Simulation summary

With PET-MAD-S 1.6 (machine-learned potential), we obtain for neutral Vac_{Cu} in Bi3CuO6 (#10) (40-atom cell, chemical potentials of the pure elements) a formation energy E_f of 2.84 eV.